Simulation summary

| compound | space group | case | method | remark | result |
|---|---|---|---|---|---|
| Ga$_3$ZnAu$_4$Ba$_2$ | #21 | Pb-on-Ga substitution ($\mathrm{Pb_{Ga}}$) (4-fold site), 1 out of 9 | HSE06 | - | substitution energy 0.2 eV |
| MoPt2-type Pt$_2$W | - | Sn-on-Pt substitution ($\mathrm{Sn_{Pt}}$), 1 out of 18 | PBEsol | - | substitution energy 1.8 eV |
| HgPF6Br | P1 | sheet, 1 layer | rVV10 | - | calculated band gap 2.3 eV |
| cadmium diarsenide(0 0 1) surface | #92 | d$_{slab}$ = 15.5 Å | LDA | doubtful: it includes the strain energy of another functional's geometry | surface energy 0.5 J/m² |
| Pd$_3$Pt$_4$Ir | #12 | Zn-on-Pd substitution ($\mathrm{Zn_{Pd}}$) (next to 4 Pd and 8 Pt), 1 out of 12 | HSE06 | - | density of states within about 0.4 eV of the Fermi level 0.934 states/eV per atom |
| beta-gallium selenide | #194 | vanadium-on-Ga substitution, 1 out of 16 | rVV10 | - | substitution energy 1.2 eV |
| MoTi$_2$ZrN$_2$ | #10 | O-on-N substitution ($\mathrm{O_{N}}$) (next to 4 Ti and 2 Zr), 1 out of 8 | LDA | - | density of states within about 0.4 eV of the Fermi level 0.530 states/eV per atom |
| Sb$_4$STe$_5$ | #8 | two-dimensional (2D) nanosheet, N = 2 layers | r2SCAN+D4 | - | calculated band gap 0.5 eV |